Simulation summary

| Formula | Space group | Case | Functional | Result |
|---|---|---|---|---|
| Be2BaAs2 | No. 139 | at the lattice parameters of BaBe2P2 | optB88-vdW | mean density of states in a window of roughly ±0.2 eV centred on E_F 0.042 states/eV per atom |
| Ni6CuNb | No. 65 | under biaxial strain of -3% in the (001) plane, other dimensions fixed | r²SCAN | mean density of states in a window of roughly ±0.2 eV centred on E_F 0.899 states/eV per atom; total energy per atom referenced to zero strain 34.23 meV atom⁻¹; direction-averaged in-plane stress σ_ip (positive for tension) -17.48 GPa |
| InNi2Ta | No. 225 | - | r²SCAN | mean density of states in a window of roughly ±0.2 eV centred on E_F 0.547 states/eV per atom; mean magnitude of the group velocity on the Fermi surface 3.981 10⁵ m/s; orientationally averaged unscreened plasma frequency 4.095 eV; orientationally averaged ρλ figure of merit 12.98 10⁻¹⁶ Ω m² |
| BaLaTe2 | R-3m | - | HSEsol+SOC | mean density of states in a window of roughly ±0.2 eV centred on E_F 0.404 states/eV per atom; mean magnitude of the group velocity on the Fermi surface 6.329 10⁵ m/s |